First-principles data

indium phosphide InP in F4̄3m, Li interstitial at the In-core 90° Shockley partial dislocation, Burgers vector 1/6⟨112⟩, line along ⟨110⟩, glide plane (111), core structure: glide set, with the double-period reconstruction, one defect per 16.7 Å of line by dielectric-dependent r²SCAN hybrid on r²SCAN geometries (remark: the same calculation in r2SCAN missed its lab check in Si; includes the potential of a charged line, which depends on the cell) → binding energy to the dislocation in charge state +1 (positive = attractive) 0.36 eV
BAs in F-43m, Cd on B's site at the As core of the 30° Shockley partial, Burgers vector 1/6⟨112⟩, line along ⟨110⟩, glide plane (111), core structure: glide set, with its core atoms paired along the line, one defect per 13.5 Å of line by r2SCAN (remark: this method missed its lab check in Si) → binding energy to the dislocation in charge state 0 (positive = attractive) 1.65 eV
SiC in P6₃mc, interstitial boron at the basal 30° Shockley partial with an silicon core, 4H polytype, Burgers vector 1/3⟨1-100⟩, line along ⟨11-20⟩, glide plane (0001), core structure: glide set, with its core atoms paired along the line, one defect per 12.3 Å of line by HSE06 on r²SCAN geometries (remark: the same calculation in r2SCAN missed its lab check in Si) → binding energy to the dislocation in charge state +1 (positive = attractive) 2.33 eV, binding energy to the dislocation in charge state -1 (positive = attractive) 2.71 eV
Ta in Im3̄m, Ta-site Nb impurity at the mixed dislocation (b = 1/2⟨111⟩, character angle 71°), b = 1/2⟨111⟩, line direction ⟨111⟩, slip plane (110), defect spacing of 8.5 Å along the line by PBEsol (remark: the same calculation in r2SCAN missed its lab check) → binding energy to the dislocation (positive = attractive) 0.05 eV
aluminum arsenide AlAs in F4̄3m, Cu interstitial at the As-core 90° Shockley partial dislocation, Burgers vector 1/6⟨112⟩, line along ⟨110⟩, glide plane (111), core structure: glide set, with the double-period reconstruction, one defect per 16.1 Å of line by r2SCAN (remark: this method missed its lab check in Si; includes the potential of a charged line, which depends on the cell) → segregation energy from the bulk (charge state +1) to the dislocation core (charge state -1), Fermi level at mid-gap, sign chosen so that positive means attraction 0.92 eV, binding energy to the dislocation in charge state +1 (positive = attractive) -0.14 eV, binding energy to the dislocation in charge state -1 (positive = attractive) 2.71 eV
Ru in P6₃/mmc, Os replacing Ru at the 1/3⟨11-20⟩(0001) edge dislocation, b = 1/3⟨11-20⟩, line direction ⟨1-100⟩, slip plane (0001), one defect per 9.3 Å of dislocation line by PBEsol (remark: the same calculation in r2SCAN missed its lab check in other metals) → binding energy to the dislocation (positive = attractive) 0.04 eV
GaAs in F-43m, interstitial Zn at the perfect screw dislocation, Burgers vector 1/2⟨110⟩, line along ⟨110⟩, core structure: glide set, reconstructed with a double period, one defect per 16.0 Å of line by dielectric-dependent r²SCAN hybrid on r²SCAN geometries (remark: the same calculation in r2SCAN missed its lab check in Si) → segregation energy from the bulk (charge state +2) to the dislocation core (charge state 0), Fermi level at mid-gap, sign chosen so that positive means attraction 2.32 eV
Si in Fd3̄m, Al interstitial at the 90° Shockley partial dislocation, Burgers vector 1/6⟨112⟩, line along ⟨110⟩, glide plane (111), core structure: glide set, with the single-period reconstruction, one defect per 15.4 Å of line by HSE06 on r²SCAN geometries (remark: the same calculation in r2SCAN missed its lab check; the clean core has a lower form, which was corrected for) → binding energy to the dislocation in charge state +1 (positive = attractive) 1.01 eV
gallium antimonide GaSb in F4̄3m, Cu interstitial at the Sb-core 90° Shockley partial dislocation, Burgers vector 1/6⟨112⟩, line along ⟨110⟩, glide plane (111), core structure: glide set, with the double-period reconstruction, one defect per 17.3 Å of line by r2SCAN (remark: this method missed its lab check in Si; the core shifts or is rebuilt, so it depends on the defects' spacing; includes the potential of a charged line, which depends on the cell) → dislocation binding energy for a Fermi level 0.07 eV above the valence band maximum, positive if attractive 0.73 eV, dislocation binding energy for a Fermi level 0.35 eV above the valence band maximum, positive if attractive 1.74 eV
gallium phosphide GaP in F4̄3m, zinc on the gallium sublattice at the Ga-core 30° Shockley partial dislocation, Burgers vector 1/6⟨112⟩, line along ⟨110⟩, glide plane (111), core structure: glide set, with its core atoms paired along the line, one defect per 15.4 Å of line by HSE06 on r²SCAN geometries (remark: the same calculation in r2SCAN missed its lab check in Si; includes the potential of a charged line, which depends on the cell) → dislocation binding energy for a Fermi level 0.71 eV above the valence band maximum, positive if attractive 1.00 eV, dislocation binding energy for a Fermi level 1.96 eV above the valence band maximum, positive if attractive 0.00 eV
AlN in P63mc, C on N's site at the threading edge (a-type) dislocation, Burgers vector 1/3⟨11-20⟩, line along [0001], glide plane (1-100), core structure: 4 ring, one defect per 10.0 Å of line by HSE06 on r²SCAN geometries (remark: the same calculation in r2SCAN missed its lab check in Si) → binding energy to the dislocation in charge state -1 (positive = attractive) 1.97 eV, binding energy to the dislocation in charge state +1 (positive = attractive) 3.30 eV
aluminum phosphide AlP in F4̄3m, cadmium on the aluminum sublattice at the Al-core 30° Shockley partial dislocation, Burgers vector 1/6⟨112⟩, line along ⟨110⟩, glide plane (111), core structure: glide set, with its core atoms paired along the line, one defect per 15.5 Å of line by HSE06 on r²SCAN geometries (remark: the same calculation in r2SCAN missed its lab check in Si; includes the potential of a charged line, which depends on the cell) → E_bind to the dislocation, positive when bound, E_F at 55% of E_g from the valence band maximum, q_core = +1 and q_bulk = -1 1.25 eV, binding energy to the dislocation in charge state +1 (positive = attractive) 3.48 eV, binding energy to the dislocation in charge state -1 (positive = attractive) 0.17 eV
Ge in Fd-3m, interstitial Li at the perfect screw dislocation, Burgers vector 1/2⟨110⟩, line along ⟨110⟩, core structure: glide set, reconstructed with a double period, one defect per 16.1 Å of line by r2SCAN (remark: this method missed its lab check in Si; the clean core has a lower form, which was corrected for; the clean dislocation would itself be charged) → binding energy to the dislocation in charge state +1 (positive = attractive) 0.43 eV
ZnO in P63mc, interstitial Na at the threading mixed (a+c) dislocation, Burgers vector 1/3⟨11-23⟩, line along [0001], glide plane (1-100), lowest core structure found, one defect per 10.4 Å of line by r2SCAN (remark: this method missed its lab check in Si; may not be converged with the cell's size) → dislocation binding energy for a Fermi level 0.11 eV above the valence band maximum, positive if attractive 1.40 eV, dislocation binding energy for a Fermi level 1.19 eV above the valence band maximum, positive if attractive 1.40 eV
ZnSe in F-43m, interstitial Cu at the Zn core of the 30° Shockley partial, Burgers vector 1/6⟨112⟩, line along ⟨110⟩, glide plane (111), core structure: glide set, unreconstructed, one defect per 16.0 Å of line by HSE06 on r²SCAN geometries (remark: the same calculation in r2SCAN missed its lab check in Si; includes the potential of a charged line, which depends on the cell) → dislocation binding energy for a Fermi level 0.62 eV above the valence band maximum, positive if attractive -0.06 eV, dislocation binding energy for a Fermi level 2 eV above the valence band maximum, positive if attractive 0.81 eV
C in Fd-3m, N on C's site at the Lomer edge dislocation, Burgers vector 1/2⟨110⟩, line along ⟨110⟩, glide plane (001), core structure: 5/7 ring, one defect per 10.1 Å of line by r2SCAN (remark: this method missed its lab check in Si; may be much too strong, as the cell's other dislocations add to the shear; the crystal between the cell's cores is strongly sheared) → dislocation binding energy for a Fermi level 0.05 eV above the valence band maximum, positive if attractive 0.89 eV, dislocation binding energy for a Fermi level 3.5 eV above the valence band maximum, positive if attractive 3.16 eV
gallium nitride GaN in P6₃mc, Ga-site Cr at a full basal ⟨a⟩ screw dislocation, Burgers vector 1/3⟨11-20⟩, line along ⟨11-20⟩, core structure: shuffle set, in the middle of a six-membered ring, one defect per 12.7 Å of line by dielectric-dependent r²SCAN hybrid on r²SCAN geometries (remark: the same calculation in r2SCAN missed its lab check in Si) → segregation energy from the bulk (charge state +1) to the dislocation core (charge state 0), Fermi level at mid-gap, sign chosen so that positive means attraction 0.82 eV
BP in F4̄3m, substitutional In on the B site at the P-core 30° Shockley partial, Burgers vector 1/6⟨112⟩, line along ⟨110⟩, glide plane (111), core structure: glide set, with its core atoms paired along the line, one defect per 12.8 Å of line by r2SCAN (remark: this method missed its lab check in Si) → binding energy to the dislocation in charge state 0 (positive = attractive) 1.46 eV
aluminum antimonide AlSb in F4̄3m, substitutional Fe on the Al site at the Sb-core 30° Shockley partial, Burgers vector 1/6⟨112⟩, line along ⟨110⟩, glide plane (111), core structure: glide set, with its core atoms paired along the line, one defect per 17.5 Å of line by r2SCAN (remark: this method missed its lab check in Si; includes the potential of a charged line, which depends on the cell) → binding energy to the dislocation in charge state -1 (positive = attractive) 0.50 eV
Ag in Fm3̄m, ruthenium replacing silver at the pure edge (1/2)⟨110⟩ dislocation, b = 1/2⟨110⟩, line direction ⟨112⟩, slip plane (111), defect spacing of 9.9 Å along the line by PBEsol (remark: the same calculation in r2SCAN missed its lab check) → binding energy to the dislocation (positive = attractive) 0.04 eV
cadmium telluride CdTe in F4̄3m, interstitial Na at the perfect screw dislocation, Burgers vector 1/2⟨110⟩, line along ⟨110⟩, core structure: shuffle set, in the middle of a six-membered ring, one defect per 18.5 Å of line by r2SCAN (remark: this method missed its lab check in Si; the core shifts or is rebuilt, so it depends on the defects' spacing) → dislocation binding energy for a Fermi level 0.12 eV above the valence band maximum, positive if attractive 0.18 eV, dislocation binding energy for a Fermi level 1.07 eV above the valence band maximum, positive if attractive 0.18 eV
Nb in Im3̄m, yttrium replacing niobium at the pure edge (1/2)⟨111⟩ dislocation, b = 1/2⟨111⟩, line direction ⟨112⟩, slip plane (110), defect spacing of 8.0 Å along the line by PBEsol (remark: the same calculation in r2SCAN missed its lab check in other metals) → binding energy to the dislocation (positive = attractive) 1.12 eV
Cu in Fm3̄m, substitutional Sc (Cu site) at the 1/2⟨110⟩ dislocation of 60° character, b = 1/2⟨110⟩, line direction ⟨110⟩, slip plane (111), defect spacing of 7.6 Å along the line by RPBE on PBEsol geometries (remark: the same calculation in r2SCAN missed its lab check) → binding energy to the dislocation (positive = attractive) 0.40 eV